Simulation summary

CdxMn1−xSe (x = 0.75) (P6_3mc, No. 186), chemically disordered alloy by r2SCAN+rVV10 → mixing energy per atom (ΔE_mix) 3.8 meV/atom, interaction parameter Ω 0.041 eV per shared site, net spin magnetization 0.00 μ_B/atom